With hybrid DFT (HSE06), we obtain for LuRu2RhB2 (Cmmm) (remark: doubtful: it includes the strain energy of another functional's geometry) an E_f of -0.73 eV per atom.
With MACE-MPA-0 (machine-learned potential), we obtain for Sn4GeS5 (R-3m) an E_f of -0.35 eV per atom.
Calculations on PbSiS2Se2 (C2, #5) with DFT (r2SCAN) yield an E_f of -0.39 eV per atom.
With PET-MAD-S 1.6 (machine-learned potential), we obtain for In5P2As3 (R3m, #160) an E_f of -0.37 eV per atom.